First-principles data

With RPBE, we obtain for Cl at the (11-24)[1-100] symmetric tilt grain boundary in hcp Ru (areal solute density 1.55 atoms/nm²) (remark: the same calculation in r2SCAN missed its lab check) an E_seg at the most stable site (reference: most stable site in bulk Ru, negative = bound) of -1.71 eV.

With PBEsol, we obtain for C diffusion along the Ru(0001)/N-terminated TiN(111) coincidence interface (16:13 supercell match, relative rotation 13.9°, with the strain (0.3% and 0.3%) applied to TiN) (remark: the same calculation in r2SCAN missed its lab check; an idealized interface) a ΔE_seg (reference: most stable solute site in bulk Ru, negative = segregation favored) of -0.41 eV.

With RPBE, we obtain for Cu diffusion along the coincidence interface of Ru(0001) with Ta-terminated WC-type TaN(0001) (matched at 16:13 surface cells, rotated by 13.9°, TaN strained by 2.2% and 2.2%) (remark: the same calculation in r2SCAN missed its lab check; an idealized interface; metastable, as the host can rebuild around the defect) a ΔE_seg (reference: most stable solute site in bulk Ru, negative = segregation favored) of -0.65 eV.

Calculations on B diffusion along the coincidence interface of Ru(0001) with Si-terminated 3C-SiC(111) (4:3 supercell match, relative rotation 30°, with the strain (1.4% and 1.4%) applied to SiC) with r²SCAN (remark: this method missed its lab check; an idealized interface) yield a ΔE_seg (reference: most stable solute site in bulk Ru, negative = segregation favored) of -1.45 eV.